Computed values

compound; method; energy above the quartz form [kJ/mol per T]
STF-framework SiO₂ at a temperature of 355 K and a pressure of 6 bar; PBE-D3(BJ); 10.8